First-principles data

| compound | space group | case | theory | remark | anisotropic part (A∥ − A_iso)/2 of the ⁶³Cu hyperfine interaction [MHz] |
|---|---|---|---|---|---|
| monoclinic HfO2 | P21/c | Si on Hf's site next to interstitial Cu, charge 0, spin 1/2, about C1 symmetry, nucleus: Cu with 5 O at 2.02 to 2.23 Å, 1 Si at 2.16 Å and 2 Hf at 2.71 to 2.81 Å, part of the defect and with the most spin | DD-PBE0 on HSE06 geometries | transition-metal guests' couplings missed their lab check; the orbital term is left out, and may be large | 169 |